Computed values

Calculations on Mg2SnCdS4 (C2/m) with HLE17 yield a m_h* (harmonic average over directions) of 0.740 m0.
With LMBJ, we obtain for tetragonal SiSn (I-4) a m_h* (harmonic average over directions) of 0.150 m0.
Calculations on C4MnNS5 (C2/c) (at 4 GPa) with DFT (LDA) yield a m_h* (harmonic average over directions) of 0.955 m0.
Calculations on tetragonal B4P3As (I-42m) with DFT-PBEsol yield a m_h* (harmonic average over directions) of 0.275 m0, a Voigt–Reuss–Hill shear modulus of 153.8 GPa, a Young's modulus (Voigt–Reuss–Hill average) of 350.5 GPa, a single-crystal elastic constant C11 of 327.9 GPa and a single-crystal elastic constant C12 of 79.27 GPa.
With DFT-PBEsol, we obtain for triclinic magnesium cadmium zinc oxide MgCd2Zn2O5 (P1) (P1 order) (remark: doubtful) a m_h* (harmonic average over directions) of 0.336 m0.
Calculations on cubic sodium metatantalate (Pm-3m) with DFT-r2SCAN (remark: doubtful) yield a m_h* (harmonic average over directions) of 1.589 m0.
Calculations on rhombohedral lithium lutetium sulfide LiLuS2 (R-3m) with TM yield a m_h* (harmonic average over directions) of 0.862 m0.
With DFT-r2SCAN, we obtain for Rb4CdZnSn2 (C2/m) a m_h* (harmonic average over directions) of 1.025 m0, a Voigt–Reuss–Hill shear modulus of 6.73 GPa, a Young's modulus (Voigt–Reuss–Hill average) of 17.40 GPa, a Voigt-Reuss-Hill Poisson ratio ν_VRH of 0.293 and a polycrystalline longitudinal sound velocity of 2.438 km/s.
Calculations on tetragonal sodium indium hydride Na2InH5 (P4/mmm) with SCAN yield a m_h* (harmonic average over directions) of 0.718 m0.
Calculations on MgCdZnHgTe4 (Pmm2) (+2% uniaxial strain along [010]) with DFT-r2SCAN yield a m_h* (harmonic average over directions) of 0.235 m0, a strain-induced change in total energy of 1.701 meV atom⁻¹ and a σ_uniaxial (tensile > 0) of 0.869 GPa.
Calculations on β-KrF2 (P42/mnm) (at 2 GPa) with r²SCAN+D3(BJ) yield a m_h* (harmonic average over directions) of 1.814 m0.
With r²SCAN+D4, we obtain for triclinic C11H20N2O3 (P1) (at 4 GPa) (remark: doubtful) a m_h* (harmonic average over directions) of 3.445 m0.
With DFT-r2SCAN, we obtain for triclinic indium aluminum gallium selenide In2AlGaSe4 (P1) (+0.8% biaxial strain in the (010) plane) a m_h* (harmonic average over directions) of 0.310 m0.
Calculations on tetragonal carbon diselenide (P4_2/mnm) with DFT (LDA) (remark: doubtful) yield a m_h* (harmonic average over directions) of 0.945 m0.
With DFT-r2SCAN, we obtain for orthorhombic Li2HgGeS2Se2 (Fmm2) (+2% biaxial strain in the (001) plane, other dimensions held) (remark: doubtful) a m_h* (harmonic average over directions) of 1.146 m0.
Calculations on ilmenite-type silver metaantimonate with TASK (remark: doubtful) yield a m_h* (harmonic average over directions) of 1.991 m0.
Calculations on C4H10 (P21/c) (at 4 GPa) with HSE06+D3 (remark: doubtful) yield a m_h* (harmonic average over directions) of 1.744 m0.
Calculations on monoclinic C2As2F12N2Te4 (P2_1/c) with HSE06+D3(BJ) (remark: doubtful) yield a m_h* (harmonic average over directions) of 4.624 m0.
With MGGAC, we obtain for rhombohedral actinium cadmium bismuth oxide AcCd2BiO6 (R3) (-3.6% biaxial strain in the (0001) plane) (remark: doubtful) a m_h* (harmonic average over directions) of 3.285 m0.
With SCAN, we obtain for tetragonal gallium aluminum arsenide Ga4AlAs5 (I-4) (+1.5% biaxial strain in the (001) plane, other dimensions held) a m_h* (harmonic average over directions) of 0.121 m0, a strain-induced change in total energy of 5.075 meV atom⁻¹ and a ⟨σ_∥⟩ (tension positive) of 2.408 GPa.
Calculations on monoclinic C3H9BrSn (P2_1/m) with r²SCAN+D3(BJ) (remark: doubtful) yield a m_h* (harmonic average over directions) of 2.800 m0.
Calculations on tetragonal hafnium titanate (P4/nmm) (on the lattice of HfZrO4) with DFT-r2SCAN (remark: doubtful) yield a m_h* (harmonic average over directions) of 0.627 m0.
Calculations on orthorhombic gallium aluminum selenide GaAlSe3 (Cmc2_1) with GLLB-SC yield a m_h* (harmonic average over directions) of 0.745 m0.
Calculations on dolomite CaMgC2O6 (R-3) (-0.8% uniaxial strain along [11-20]) with DFT-PBEsol (remark: doubtful) yield a m_h* (harmonic average over directions) of 3.724 m0.
With DFT-PBEsol, we obtain for rhombohedral sodium iron oxide NaFeO3 (R-3) a m_h* (harmonic average over directions) of 3.911 m0 and a maximum spin magnetic moment on a single atom of 2.113 Bohr magnetons.
Calculations on triclinic C9H5N (P-1) (at 1.5 GPa) with rVV10 yield a m_h* (harmonic average over directions) of 2.450 m0.
With DFT (LDA), we obtain for post-aragonite calcium carbonate (at 2 GPa) (remark: doubtful) a m_h* (harmonic average over directions) of 1.348 m0.
Calculations on α-elemental boron (R-3m) (+0.8% biaxial strain in the (11-20) plane) with DFT (LDA) yield a m_h* (harmonic average over directions) of 0.300 m0. Experiment gives unstrained B (β-rhombohedral, R-3m) a hole mass of 1.8 m_e.
Calculations on Sr3SiO (Pnma) (+2.4% biaxial strain in the (001) plane) with DFT-r2SCAN yield a m_h* (harmonic average over directions) of 0.278 m0, a strain-induced change in total energy of 8.137 meV atom⁻¹ and a ⟨σ_∥⟩ (tension positive) of 2.088 GPa.
Calculations on monoclinic calcium indium iodide CaIn2I4 (C2/m) with DFT-PBEsol (remark: doubtful) yield a m_h* (harmonic average over directions) of 1.598 m0.
Calculations on monoclinic Ba2Li4Sn2SeS5Te2 (Cm) with vdW-DF yield a m_h* (harmonic average over directions) of 0.855 m0.
Calculations on trigonal Ca2TeF2 (P-3m1) (-0.5% biaxial strain in the (11-20) plane) with DFT (LDA) (remark: doubtful) yield a m_h* (harmonic average over directions) of 0.567 m0.